Simulation summary

When a free-standing 0.89 nm thick (0001) film of Re (P63/mmc) (4 atomic layers) is calculated with PBEsol + non-self-consistent spin-orbit coupling on rescaled r2SCAN geometries, the DOS at EF is 0.619 states/(eV atom).
When a freestanding [111]-oriented nanowire, 0.65 nm in diameter, of cubic tantalum nitride (#225) (modeled as a periodic Ta₁₂N₁₂ cell of 24 atoms) is calculated with PBEsol on rescaled r2SCAN geometries (remark: partly reconstructed from the ideal cut; functionals differ widely on its moments), the broadened density of states at the Fermi level (EF in the band gap) is 0.0238 states/(eV atom).
We ran r2SCAN on PBEsol geometries on P randomly substituted for Al in tetragonal copper dialuminide (#140) (concentration 18% on the aluminum sublattice, 11.9 per 100 sites overall) (remark: many defects may have changed form on relaxing; not fully relaxed) and found that its DOS at EF is 0.27 states/(eV atom).
We ran RPBE on rescaled r2SCAN geometries on a freestanding 1.28 nm thick membrane with (0001) surface orientation, made of hexagonal tungsten carbide (#187) (ordered array of 6.8 nitrogen adatoms per nm² on the upper face of 9 atomic layers ending in tungsten on both sides) and found that its Fermi-level DOS normalized per conductor atom is 0.324 states/(eV atom).
We ran PBEsol on rescaled r2SCAN geometries on a free-standing 0.63 nm thick (110) film of PtAl2 (Fm-3m) (3 atomic layers) and found that its DOS at EF is 0.530 states/(eV atom).
We ran RPBE on rescaled r2SCAN geometries on a freestanding [0001]-oriented nanowire, 0.42 nm in diameter, of trigonal Al₃Ni₂ (#164) (modeled as a periodic Al₃Ni₂ cell of 5 atoms) (remark: run without spin, though it may be magnetic) and found that its DOS at EF is 0.850 states/(eV atom).
When a freestanding 2.94 nm thick membrane with (110) surface orientation, made of tetragonal molybdenum disilicide (#139) (13-atomic-layer slab, ordered H adsorption on the top side at a coverage of 5.6 × 10¹⁴ atoms/cm²) is calculated with DFT-r2SCAN, the Fermi-level DOS normalized per conductor atom is 0.179 states/(eV atom).
We ran DFT-r2SCAN on a freestanding 3.92 nm thick membrane with (0001) surface orientation, made of trigonal ditantalum nitride (#164) (24-atomic-layer slab, Ta-terminated on both sides, unrelaxed spacing of 1.26 Å to the subsurface N layer) and found that its DOS at EF is 0.415 states/(eV atom).
We ran r2SCAN on PBEsol geometries on randomly placed Ag atoms on W sites in W (Im-3m) (6.0 per 100 lattice sites) and found that its DOS at EF is 0.44 states/(eV atom).
We ran DFT-PBEsol on F randomly substituted for Ir in cubic iridium (#225) (defect-to-lattice-site ratio 12.0:100) (remark: the lattice partly rebuilt itself on relaxing) and found that its DOS at EF is 0.91 states/(eV atom).
When a freestanding 1.82 nm thick membrane with (001) surface orientation, made of orthorhombic hafnium disilicide (#63) (thickness of 10 atomic planes) is calculated with DFT-r2SCAN, the DOS at EF is 0.253 states/(eV atom).
We ran RPBE on rescaled r2SCAN geometries on a freestanding 1.65 nm thick membrane with (101) surface orientation, made of tetragonal diplatinum silicide (#139) (15-atomic-layer slab, Pt-terminated on both sides, unrelaxed spacing of 0.82 Å to the subsurface Si layer) and found that its DOS at EF is 0.297 states/(eV atom).
When atomic site-swapping disorder in orthorhombic yttrium monosilicide (#63) (S_LRO = 0.75, versus 1 for the ordered crystal and 0 for random site occupancy) is calculated with LDA on PBEsol geometries (remark: the lattice partly rebuilt itself on relaxing; a cell changed shape, which a film might not allow), the DOS at EF is 0.64 states/(eV atom) and the E − E_perfect per atom is 0.273 eV/atom.
We ran DFT-PBEsol on Ta randomly substituted for Zr in cubic zirconium nitride (#225) (concentration 24% on the zirconium sublattice, 12.0 per 100 sites overall) and found that its DOS at EF is 0.35 states/(eV atom).
We ran r2SCAN on PBEsol geometries on I randomly substituted for Ta in cubic tantalum (#229) (defect-to-lattice-site ratio 6.0:100) and found that its DOS at EF is 1.0 states/(eV atom).
We ran LDA on PBEsol geometries on Ti randomly substituted for Rh in cubic rhodium metal (#225) (defect-to-lattice-site ratio 2.9:100) and found that its DOS at EF is 1.2 states/(eV atom).
We ran r2SCAN on PBEsol geometries on randomly placed Rh atoms on Ru sites in Ru (P63/mmc) (25.0 per 100 lattice sites) and found that its DOS at EF is 0.79 states/(eV atom).
When O atoms dispersed at random in the lattice interstices of orthorhombic dicobalt silicide (#62) (6.2 defects per 100 lattice sites, initialized ferromagnetically) is calculated with r2SCAN on PBEsol geometries (remark: any ferromagnetism of this host is weak, and may not be real; this functional tends to overestimate metals' moments), the DOS at EF is 0.49 states/(eV atom).
When Re randomly substituted for Ni in cubic nickel monoaluminide (#221) (concentration 6% on the nickel sublattice, 2.8 per 100 sites overall) is calculated with LDA on PBEsol geometries, the DOS at EF is 0.41 states/(eV atom).